| compound | space group | system | theory | calculated bandgap energy [eV] | lab value |
|---|---|---|---|---|---|
| CuCd2GaSe4 | I-4 | - | HSE06 | 1.23 | - |
| tetragonal BaZnAsF | P4/nmm, no. 129 | - | HSE06@PBE | 0.96 | - |
| orthorhombic TaH | Cccm, no. 66 | - | HSE06 | 0.00 | - |
| orthorhombic HfV2AlIn3 | Fmm2, no. 42 | - | HSE06 | 0.00 | - |
| orthorhombic Hg2SSe | Pmn21, no. 31 | using the Cd2SSe cell parameters | HSE06 | 0.00 | - |
| Na2LiAs9 | C2/m | - | HSE06 | 0.00 | - |
| orthorhombic Sb2Se3 | Pnma, no. 62 | -1% (100) biaxial strain | HSE06+D3 | 1.39 | unstrained Sb2Se3 (orthorhombic, Pnma): band gap = 1.2 eV (0 K, approximate) |
| tetragonal CuTl2PSe2 | I-4m2, no. 119 | - | vdW-DF3-opt1 | 0.00 | - |
| orthorhombic CoPt2Cu3 | Cmcm, no. 63 | - | PBEsol | 0.00 | - |
| Ga2S2Te | I41md | +3% uniaxial strain along [100], other dimensions held | HSE03 | 2.76 | - |
| tetragonal Rb2TeCl2Br4 | I4/m, no. 87 | - | revPBE0 | 3.70 | - |
| monoclinic MgZn4Se3Te2 | Cm, no. 8 | +2% (001) biaxial strain | HSE06 | 2.19 | - |
| triclinic CdAlInSeTe3 | P1, no. 1 | - | HSE06 | 2.05 | - |
| zinc-blende GaSb | F-43m | +1.5% shear strain between [110] and [001] | TASK | 0.74 | unstrained GaSb (ZnS type, F-43m): band gap = 0.7 eV (298 K) |
| tetragonal In3AlAs4 | I-42m, no. 121 | - | HSE06 | 0.95 | - |
| TiRuRhGe | F-43m | on the lattice of MnRuRhGe | HSE06 | 0.00 | - |
| VSTe | P-6m2 | - | LDA | 0.00 | - |
| cubic Rb2HgSe | Fm-3m, no. 225 | - | evGW0@r2SCAN | 3.16 | - |
| WMo2Se2Te4 | P3m1 | -2% biaxial strain in the (0001) plane | HISS | 1.14 | - |
| orthorhombic Si | Cmmm, no. 65 | - | WC | 0.00 | Si (phase not stated): band gap = 1.12 eV (298 K, indirect, bulk) |
| trigonal Al2NP | P3m1, no. 156 | - | HSE06 | 0.61 | - |
| tetragonal YZr2Ni2 | I4/mmm, no. 139 | using the YTa2Ni2 cell parameters | HSE06 | 0.00 | - |
| cubic NiCuTe | F-43m, no. 216 | -3% (001) biaxial strain | PBEsol | 0.00 | - |
| orthorhombic Ag3Bi | Pmmn, no. 59 | using the Ag3Sb cell parameters | HSE06 | 0.00 | - |